DFT results

* La2AgBi in P4/mmm, neutral La self-interstitial (La_i), cell size N_atoms = 32: DFT-r2SCAN largest host-atom relaxation distance 1.500 Å
* MnFeGa2 in P4/mmm, neutral antisite Fe on the Mn sublattice (FeMn), 32 atoms per supercell, pure elements as reference: DFT-r2SCAN energy of formation 0.4 eV
* distrontium divanadate in C2/m, (110) surface plane, 17.6-Å-thick slab: CHGNet 0.3.0 (machine-learned potential) surface energy γ 0.4 J/m2
* Rh2InP in Pmmn: DFT-r2SCAN atomic volume 16 A^3/atom
* Hf4Zn in Fmmm: DFT-PBEsol atomic volume 20 A^3/atom
* InSn3Bi in P21/m, (010) surface, 6.0 Å film: DFT-PBEsol mean distance to the closest neighbouring atom 3.085 Å, z_max − z_min of the slab's atomic positions 4.155 Å, shortest interatomic distance 3.015 Å
* ordered Sn0.4Si0.2Ge0.4 in C2/m, (010) surface plane, 3.8-Å-thick slab: DFT-r2SCAN surface energy γ 0.5 J/m2
* TaNb2WSe8 in Pmm2, neutral O at an interstitial site (O_i), cell size N_atoms = 24: HSE06+D3(BJ) (remark: doubtful: the cells may differ in a second way, such as a distortion that only some of them made, so their differences needn't come from the stated change) density of states within about 0.4 eV of the Fermi energy 0.267 states/eV per atom
* FeSi-type ruthenium monosilicide, substitutional Pt on the Ru site (PtRu), 1 out of 16: DFT-PBEsol (remark: doubtful: the moment doesn't fit the electron count, so bands are partly filled on this k-mesh) net spin magnetic moment per cell 0.905 μ_B, largest local magnetic moment (spin contribution) 0.089 μ_B
* Co2NiCu in P3m1, neutral Cu vacancy, 36-atom cell: DFT-r2SCAN density of states within about 0.4 eV of the Fermi energy 0.744 states/eV per atom, spin polarization P close to the Fermi level -58.74 %, largest local magnetic moment (spin contribution) 1.903 μ_B
* 1T-NbS2 in P-3m1, Sb substituting for S, 1 in 18: r2SCAN+rVV10 density of states within about 0.4 eV of the Fermi energy 0.471 states/eV per atom
* spinel zinc gallium oxide in Fd-3m, substitutional Na on the Zn site (NaZn), 1 out of 8: optB86b-vdW (remark: doubtful: the moment doesn't fit the electron count, so bands are partly filled on this k-mesh) net spin magnetic moment per cell 0.742 μ_B, largest local magnetic moment (spin contribution) 0.051 μ_B
* Sr3Au2Ge2 in C2/m, (001) surface, 7.2 Å film: DFT-r2SCAN density of states within about 0.2 eV of the Fermi energy 0.705 states/eV per atom
* Sc4Rh2CoPd in R-3m: DFT-PBEsol atomic volume 16 A^3/atom
* Nb3Au2 in I4/mmm: HSEsol density of states within about 0.4 eV of the Fermi energy 0.492 states/eV per atom
* ordered Sc0.125In0.375Al0.5N in P3m1, substitutional Ge on the In site (GeIn) (site 3 of 3), 1 out of 9: DFT-r2SCAN calculated width of the largest electronic gap close to EF 1.287 eV, calculated HOMO-LUMO energy gap ΔEHL 0.000 eV
* ZrVSi2O7 in C2, neutral missing O atom (Va_O) (site 3 of 4), cell size N_atoms = 33: DFT-r2SCAN net spin magnetic moment per cell 8.999 μ_B, largest local magnetic moment (spin contribution) 2.567 μ_B
* NiGa2Al in P2_1/m: DFT-HSE06 density of states within about 0.4 eV of the Fermi energy 0.207 states/eV per atom
* Y2ZrAs3 in I4/mmm: DFT-PBEsol (remark: without LO-TO splitting) maximum zone-center phonon frequency (no LO-TO splitting) 231 cm^-1
* RuPt4Cu2Al in P4/mmm, neutral missing Cu atom (VCu) (next to 4 Al and 8 Pt), 32 atoms per supercell, pure elements as reference: SOGGA (remark: doubtful: it includes the strain energy of another functional's geometry) energy of formation 1.2 eV
* SrMgZnGa2 in I-4m2, substitutional Cd on the Ga site (CdGa), 1 out of 10: GAM density of states within about 0.4 eV of the Fermi energy 0.448 states/eV per atom
* BSe in P-3m1, sheet, 3 layers: r2SCAN+D3(BJ) E_vac − E_VBM 5.3 eV
* In2Ga5P7 in Cm: DFT-HSE06 calculated width of the largest electronic gap close to EF 2.197 eV, calculated HOMO-LUMO energy gap ΔEHL 2.197 eV
* Sc3FeGa3Sn2 in P-62m, (10-10) surface plane, 18.0-Å-thick slab: DFT-HSE06 density of states within about 0.2 eV of the Fermi energy 0.255 states/eV per atom